r2SCAN+rVV10 gives the reaction O-H* + MoO2Cl2 → O-MoO2Cl* + HCl at a full inhibitor layer of (dimethylamino)trimethylsilane (bound by SiMe3(NMe2) + H* → SiC3H9* + C2H7N; 2.7 per nm²) on amorphous Al2O3 with 7.2 OH per nm² (1.11 nm² cell) (remark: one patch of a glass that a learned potential made; the slab has a lower form) a reacting H-Cl distance at the transition state of 1.50 Å, a reacting Mo-O distance at the transition state of 1.88 Å, a reacting O-H distance at the transition state of 1.31 Å and a reacting Mo-Cl distance at the transition state of 3.35 Å. r2SCAN+rVV10 gives the reaction [C7H17NO2Si]H* + MoO2Cl2 → [C7H17NO2Si]MoO2Cl* + HCl at a full inhibitor layer of (3-aminopropyl)triethoxysilane (bound by APTES + H* → SiC7H18NO2* + C2H6O; 1.4 per nm²), less one molecule per cell, on amorphous SiO₂ with 4.1 OH/nm² (1.45 nm² periodic slab model) (remark: one patch of a glass that a learned potential made; the slab has a lower form) a reacting H-Cl distance at the transition state of 1.43 Å, a reacting Mo-N distance at the transition state of 2.02 Å, a reacting N-H distance at the transition state of 1.47 Å and a reacting Mo-Cl distance at the transition state of 3.53 Å.